Computed values

We ran PBEsol on r2SCAN geometries on Sb on N's site in TiAlN2 (space group I41/amd) (an ordered alloy) (remark: not checked against measurements) and found that its E_sol(Sb) vs. bulk Sb and N2 is 12.16 eV.

When Os_Ga in zincblende gallium arsenide (space group F-43m) (most favourable atomic arrangement for each defect charge) is calculated with hybrid DFT (HSE06), the (+1/0) charge transition level above the VBM at -1.5% hydrostatic volume change is 0.812 eV, the (+1/0) charge transition level above the VBM at +1.5% hydrostatic volume change is 0.824 eV, the charge transition level ε(+1/0) relative to the VBM at -2% biaxial strain in the (001) plane, most favorable defect orientation is 0.648 eV, the charge transition level ε(+1/0) relative to the VBM at +2% biaxial strain in the (001) plane, most favorable defect orientation is 0.625 eV, the CTL (+1/0) from the valence band edge at -1% strain, [110] uniaxial loading, most favourable orientation is 0.743 eV and the CTL (+1/0) from the valence band edge at +1% strain, [110] uniaxial loading, most favourable orientation is 0.741 eV.

When Mg on Zr's site in monoclinic ZrO2 (space group P21/c) (net spin 1 μB at charge -1 and 0 μB at charge -2) is calculated with r2SCAN + one-dimensional multiphonon theory with HSE06 coupling (remark: one charge is never the lowest (negative U); the host also self-traps holes; from an extrapolated curve; near or past the s-wave limit, so it only shows fast capture; such values missed their lab check badly, and real capture can be far faster), the direct nonradiative multiphonon hole capture cross section at T = 300 K, initial charge state -2 is 9.8e-13 cm².

When [Mn(C2H8N2)(OH)(H2O)2]⁺ dissolved in water (distorted trigonal bipyramidal, sextet, ligand bound by 2 amine N; ligand, in any protonation state: ethylenediamine) is calculated with ωB97M-V/SMD//B3LYP-D4 with no outer waters, the WBO_min(Mn–N_amine, ligand) is 0.19, the maximum Wiberg bond index between Mn and ligand amine N is 0.20, the Mn–hydroxido Wiberg BO is 0.36, the lowest Wiberg index between manganese and an aqua ligand is 0.13 and the max. WBI(Mn–OH2) is 0.14.

When Zr on Si's site next to a vacancy of O in α-quartz SiO2 (space group P3221) (net spin 0 μB at charge 0 and 1 μB at charge -1) is calculated with hybrid DFT (HSE06) (remark: such values missed their lab check), the structural relaxation energy of the q = 0 state from the atomic positions of the q = -1 state is 1.07 eV, the S (q = 0, from the q = -1 geometry) is 24, the effective phonon energy ħΩ in charge state 0, along the 0/-1 configuration coordinate is 35 meV, the structural relaxation energy of the q = -1 state from the atomic positions of the q = 0 state is 1.04 eV, the S (q = -1, from the q = 0 geometry) is 23 and the effective phonon energy ħΩ in charge state -1, along the 0/-1 configuration coordinate is 35 meV.

We ran optB86b-vdW on r2SCAN geometries on iridium diffusing interstitially in hexagonal palladium silicide (Pd2Si) (space group P-62m) (remark: not checked against measurements) and found that its true interstitial energy above the ground-state configuration on a host lattice site is 0.26 eV.

We ran LAK on r2SCAN geometries on an O atom (bonded to 1 Ga and 2 Zn at 1.80 to 1.95 Å) in amorphous Ga-Zn-O with Ga:Zn = 5:1 (quenched structure 5, no defects) (remark: such values missed their lab check; a learned potential made the glass) and found that its oxygen-17 quadrupolar coupling C_Q is 4.88 MHz.

When interstitial H next to interstitial O in cubic Y2O3 (space group Ia-3) (charge 0, spin 1/2, about C1 symmetry, nucleus: H with 1 O at 0.98 Å and 3 Y at 2.38 to 2.70 Å, part of the defect, 4.68 Å from the atom with the most spin) is calculated with DD-PBE0 on HSE06 geometries (remark: this charge is never the stable one), the ¹H isotropic hyperfine coupling constant is 0.00 MHz, the T(¹H) (A∥ = A_iso + 2T) is 0.63 MHz and the ∫(ρ↑ − ρ↓) dV over the atom's Voronoi cell is 0.000 electrons.

We ran r2SCAN on HSE06 geometries on Li_Mg in periclase (magnesium oxide) (charge 0, spin 1/2, about C4v symmetry, nucleus: Mg with 6 O at 2.06 to 2.14 Å, 2.14 Å from the atom with the most spin, mean of 4 alike) (remark: HSE06, which gave the structure, may spread the hole too far) and found that its e²qQ/h for ²⁵Mg is 1.24 MHz and its ∫(ρ↑ − ρ↓) dV over the atom's Voronoi cell is -0.004 electrons.

When a free-standing TiO2(110) thin film (rutile, P42/mnm, 6 cation layers) (2 × 1 lateral supercell, no passivation, La_Ti ×2 and V_O ×1 per 38 Å² cell, dopants in the mid-slab layers) is calculated with r2SCAN+rVV10 (remark: not checked against measurements), the solution energy (taking up hexagonal La2O3 and giving off rutile TiO2) is 0.715 eV per La and the unsigned change in vacuum-level step relative to the undoped film is 0.53 eV.

When Co/Si-terminated CoSi2(110) with adsorbed CH3CH2NHCH3 is calculated with rev-vdW-DF2, the shortest N-Co distance (adsorbate N, surface Co) is 2.11 Å, the length of the C–C bond in the adsorbed state is 1.52 Å and the longest C-N bond length in the adsorbate is 1.49 Å.

When an O atom (of a hydroxyl; neighbours Ga at 1.83 Å (which has 4 O), In at 2.16 Å (6 O), In at 2.26 Å (7 O); H at 1.110 Å; 1.11 Å from the defect) at interstitial H (charge +1; as a hydroxyl; nearest metals Ga at 2.4 Å, Ga at 2.5 Å, In at 2.6 Å, In at 2.6 Å and In at 2.7 Å) in amorphous In-Ga oxide (In:Ga = 1:1) (1 eV broadening, energy scale calibrated to ZnO's measured peak) is calculated with LAK with a full core hole on r2SCAN geometries (remark: such values missed their lab check; a learned potential made the glass), the oxygen K-edge XAS onset (0.25 Mb cross-section threshold) is 533.52 eV, the normalized first moment of the O K-edge XAS spectrum over 528–548 eV is 540.05 eV, the energy position of peak 1 of 2 in the O K-edge X-ray absorption near-edge structure is 535.1 eV and the O K-edge XAS peak position (peak 2 of 2) is 541.2 eV.